Calculations on an O vacancy (charge +2; 5.5 Å into the amorphous ZrO2 from the interface; nearest its centre are O at 2.1 Å, O at 2.2 Å and Zr at 2.2 Å) in a stack of ZrO₂ on Al₂O₃ (both amorphous) with PBEsol on HSE06 geometries (remark: atoms' shifts narrowly missed their lab check; one small model of the interface; includes a wider rearrangement of the stack) yield a defect-induced chemical shift of the zirconium 3d binding energy (initial state, one atom, lower-valued of 2 environments at 3.6 Å from the defect centre) of 0.17 eV, a defect-induced ΔEB(Zr 3d) (initial state, one atom 3.6 Å from the defect center, higher of 2 distinct values there) of 0.24 eV, a defect-induced initial-state ΔEB(O 1s) for one atom at a distance of 3.6 Å from the defect center of 0.29 eV, a defect-induced initial-state ΔEB(O 1s) for one atom at a distance of 3.8 Å from the defect center of 0.26 eV and a defect-induced initial-state ΔEB(O 1s) for one atom at a distance of 3.9 Å from the defect center of 0.05 eV.